Crystal & Space group & System & Theory & Result & measured \\
\hline
Nb6Mo3PtIn2 & P42/mmc & - & DFT (r2SCAN) & bulk modulus 194 GPa & - \\
Al$_6$Zn$_8$Cu$_3$Ca$_2$ & P$\bar{1}$ & - & DFT (r2SCAN) & net moment 0.00 μB/atom & - \\
LiFeAs & P4/nmm & double counting: fixed, bands: r2scan, kelvin: 600, wavelength: 5000 & r²SCAN+DMFT at 600 K with no U on the anions and a fixed double counting, paramagnetic, from the conductivity under 0.5 eV & plasma energy of the conductivity under 0.5 eV by DMFT 2.50 eV & - \\
titanite-type CaSi$_2$O$_5$ & - & - & hybrid DFT (HSE06) & calculated least direct gap 7.19 eV & - \\
AlAgSi$_2$As$_4$ & I$\bar{4}$ & carriers: holes & full matrix elements in PBEsol, on HSE06's bands & hole mobility from full matrix elements 210 cm²/(V s) & - \\
BiLaTe & P4/nmm & - & r²SCAN+rVV10 & volume 32.6 Å³/atom & - \\
LaCa$_3$O$_4$ & I4$_1$32 & - & DFT (r2SCAN) & width of the clear window above the lowest plasmon 0.60 eV; width of the hyperbolic range of photon energy 0.00 eV; chroma C* 39; lightness L* 25; redness a* 37; yellowness b* -11 & - \\
RuLa$_2$N$_3$(100) surface & C2/c & - & r²SCAN+rVV10 & surface energy 1.17 J/m2 & - \\
In$_4$S$_5$ & C2/m & - & r²SCAN+rVV10, from the optical spectrum & plasma energy of the free electrons 3.76 eV & - \\
VO & Pm$\bar{3}$m & - & DFT (r2SCAN) & largest atomic moment 0.63 μB; magnetisation 0.05 T; size of the spin polarisation at Fermi level 15 %; lead of parallel spins over the best other order -8 meV per magnetic atom & - \\
PbSbSeSF & C2/m & - & HSE06+D3 & net moment 0.00 μB/atom & - \\
Be$_3$SiSb$_2$Te$_2$ & P$\bar{4}$m2 & temperature: 300 & r²SCAN+rVV10 & lattice thermal conductivity in its best direction at 300 K by the Boltzmann equation in r2SCAN 65.23 W/(m K); mean lattice thermal conductivity with one isotope of each element at 300 K by the Boltzmann equation in r2SCAN 79.52 W/(m K); share of the heat-carrying phonons' scattering that is by four-phonon collisions at 300 K by the Boltzmann equation in r2SCAN 11.2 %; free path beyond which half of the heat is carried at 300 K by the Boltzmann equation in r2SCAN 171.8 nm; lattice thermal conductivity along a at 300 K by the Boltzmann equation in r2SCAN 65.23 W/(m K); lattice thermal conductivity along b at 300 K by the Boltzmann equation in r2SCAN 65.23 W/(m K) & - \\
2H-TaS2 & P63/mmc & - & DFT (r2SCAN) & contrast of the reflectance between polarisations at 633 nm 6 points & - \\
KCsSb & R$\bar{3}$m & - & r²SCAN+rVV10 & volume 44.3 Å³/atom & - \\
In$_3$S$_4$ & P$\bar{4}$3m & - & DFT (r2SCAN) & net moment 0.00 μB/atom & - \\
Nb$_2$InO$_4$F$_2$ & I4$_1$/amd & - & DFT (r2SCAN) & net moment 0.11 μB/atom & - \\
MnO$_5$Y$_2$ & C2/m & - & DFT (PBEsol) & shear modulus 63 GPa; Young's modulus 166 GPa & - \\
D03-ordered CoFe$_3$ & - & - & DFT (r2SCAN) & largest atomic moment 2.87 μB; magnetisation 2.49 T; size of the spin polarisation at Fermi level 21 %; lead of parallel spins over the best other order 289 meV per magnetic atom & CoFe3 (phase not stated): saturation magnetisation = 2.504 T (298 K) \\
HgF$_2$ & P4$_2$/mnm & - & DFT (r2SCAN) & net moment 0.00 μB/atom & - \\
Ru$_2$NbEr(110) surface & Fm$\bar{3}$m & - & DFT (r2SCAN) & work function 3.87 eV & - \\
Mo$_2$Er$_2$O$_7$ & I4$_1$/a & - & r²SCAN+U & shear modulus 96 GPa; Young's modulus 248 GPa & - \\
Cs$_3$Lu$_2$Ge$_3$TaTeO$_{16}$ & Cm & - & r²SCANh & net moment 0.00 μB/atom & - \\
Re$_6$CN & P$\bar{6}$m2 & - & DFT (r2SCAN) & density 19.25 g/cm³; energy above competing phases 154 meV/atom; cohesive energy 7.14 eV/atom; states at Fermi level 0.47 per eV per atom & - \\
SrTa2Si4O14 & Pc & - & DFT (r2SCAN) & energy of formation -3.12 eV/atom & - \\
MgSi(BO3)2 & R-3 & - & HSE06+D3 & energy of formation -2.73 eV/atom & - \\
Hg$_4$Pd$_3$MgNa & P6/mmm & - & DFT (r2SCAN) & net moment 0.00 μB/atom & - \\
Zn2MnO3 & Cc & start: HSE06 & G₀W₀@HSE06 & band gap by G0W0 from HSE06 2.86 eV; least direct gap within one spin by G0W0 from HSE06 2.87 eV; splitting of the conduction edge between the spins by G0W0 from HSE06 0.00 eV; splitting of the valence edge between the spins by G0W0 from HSE06 0.00 eV & - \\
Os$_4$Re$_4$Ge$_3$Si$_{10}$ & C2/c & - & hybrid DFT (HSE06) & calculated band gap 0.74 eV & - \\
TaTi$_2$Sc$_7$N$_{10}$ & P2/m & - & DFT (r2SCAN) & contrast of the reflectance between polarisations at 555 nm 4 points & - \\
CsCuPTeSe2 & P21/c & - & hybrid DFT (HSE06) & calculated least direct gap 2.24 eV; calculated band gap with spin-orbit coupling 1.96 eV & - \\
Al$_2$Zn$_3$Si$_7$Se$_4$ & P$\bar{4}$m2 & - & DFT (r2SCAN) & electronic permittivity by r2SCAN 9.25 & - \\
Mg$_3$B$_5$C & P$\bar{6}$m2 & - & DFT (r2SCAN) & net moment 0.00 μB/atom & - \\